Crystal, System, Theory, Remark, "Shortest interfacial Ta-F bond, adsorbate Ta to substrate F [Å]", "Shortest interfacial N-Hf bond, adsorbate N to substrate Hf [Å]", Largest Ta-N bond length change upon adsorption [Å], Largest C-N bond length change upon adsorption [Å], Largest C-H bond length change upon adsorption [Å]
"Ta(NMe2)5 adsorbed on fluorinated monoclinic HfO2(001), with 7.6 bridging F per nm²", "coverage 0.95 per nm², intact", r2SCAN+rVV10, "one of several forms of this termination; the surface is metastable, as it has a lower form", 2.33, 2.30, 0.310, 0.037, -0.017